Compound & Space group & Case & Theory & Remark & Result & experiment \\
\hline
Pt2AuZn3 & P4/mmm & at 3 GPa & r2SCAN & without LO-TO splitting & maximum zone-center phonon frequency (no LO-TO splitting) 215 cm-1 & - \\
nickel cobalt sulfide NiCoS$_{2}$ & P-4m2 & +1.5% uniaxial deformation along [100] & PBEsol+DMFT & - & calculated bandgap energy 0.00 eV & - \\
SrCaCuGa intermetallic & R3m & - & SevenNet-l3i5 (machine-learned potential) & - & average volume per atom 32.2 A^3/atom & - \\
calcium aluminum oxide CaAl$_{2}$O$_{4}$ & P2$_{1}$/m & uniaxial strain ∥ [100]: +2.4%, transverse dimensions constant & r2SCAN & - & lowest ω$_{opt}$(Γ) (< 0 if imaginary) 143.6 cm-1; average high-frequency dielectric constant 3.096; directionally averaged long-wavelength refractive index 1.760 & unstrained CaAl2O4 (P21/c): refractive index 1.643 (at 589 nm, single value) \\
ordered Ga$_{0.5}$In$_{0.5}$P$_{0.5}$Sb$_{0.5}$ & I2$_{1}$2$_{1}$2$_{1}$ & - & HSE06 & - & average volume per atom 27.1 A^3/atom & - \\
lithium lutetium sulfide LiLuS$_{2}$ & I4$_{1}$/amd & - & LDA & - & average volume per atom 18.2 A^3/atom & - \\
HfIr2Zn & Fm-3m & - & rVV10 & - & formation energy -0.73 eV atom⁻¹ & - \\
Na$_{3}$HF$_{2}$ & P-3m1 & - & PET-MAD-S 1.6 (machine-learned potential) & without LO-TO splitting & maximum zone-center phonon frequency (no LO-TO splitting) 869 cm-1 & - \\
Zr3SeTe5 & P3m1 & +0.8% biaxial strain in the (0001) plane & r2SCAN+D3(BJ) & - & cell parameter a 3.981 angstrom; c lattice constant 19.89 angstrom; density 6.025 g cm⁻³; mean nearest-neighbour distance 2.861 angstrom; shortest bond length from Zr to its first coordination sphere 2.703 angstrom; first-shell Zr bond distance (max.) 2.928 angstrom & - \\
GeGa$_{2}$O$_{4}$ & Ama2 & (010) biaxial strain, ε = +2% & r2SCAN & - & ε(0) 9.0 & - \\
Ir4PdAuZn6 & I4/mmm & +2% uniaxial strain along [001] & PBEsol & - & lowest ω$_{opt}$(Γ) (< 0 if imaginary) 62.19 cm-1 & - \\
potassium indium bromide K$_{2}$InBr$_{5}$ & C2 & - & r2SCAN & - & density 3.052 g cm⁻³; mean nearest-neighbour distance 2.790 angstrom; lattice parameter b 6.657 angstrom; c lattice constant 8.385 angstrom; cell angle beta (conventional cell) 123.9 °; In-site bond length averaged over the 5 nearest neighbours 2.634 angstrom & - \\